At the LAK on r²SCAN geometries level, an O atom (bonded to 1 In, 1 Ga and 1 Zn; 2.66 Å from the defect) at an O vacancy holding one H (charge -1; as H on metal; the missing O was bonded to 2 In, 1 Ga and 1 Zn; nearest metals Zn at 1.9 Å, Ga at 2.0 Å, In at 2.6 Å, In at 2.8 Å and Ga at 3.2 Å) in amorphous InGaZnO4 of low density (5.53 g/cm³) (remark: such values missed their lab check; a learned potential made the glass; metals trap two of the electrons, and in HSE06 such forms are almost never as stable as charge +1) shows a NQCC C_Q for ¹⁷O of 5.44 MHz.